second intermediate in the aqueous cleavage of the Si-N bond of Si(NH2)2(OH)-NH2 (a cluster model of silicon nitride) by OH⁻ with N(CH3)4⁺, 3 further explicit waters, etchant at 1 mol/L, its parts already together, associative path; at this point: adduct / ωB97M-V/SMD//B3LYP-D4 / Wiberg bond order between the central Si and the leaving N: 0.32 / charge of the central Si in Knizia's intrinsic atomic orbital scheme: 1.76 e / partial charge on the leaving nitrogen from intrinsic atomic orbital analysis: -0.77 e
the intermediate in the aqueous cleavage of the Si-N bond of Si(OH)3-NHSiH3 (a cluster model of silicon nitride) by H3PO4, 2 further explicit waters, etchant at 1 mol/L, associative path; at this point: adduct / ωB97M-V/SMD//B3LYP-D4 / Wiberg bond order between the central Si and the leaving N: 0.40 / charge of the central Si in Knizia's intrinsic atomic orbital scheme: 1.85 e / partial charge on the leaving nitrogen from intrinsic atomic orbital analysis: -0.94 e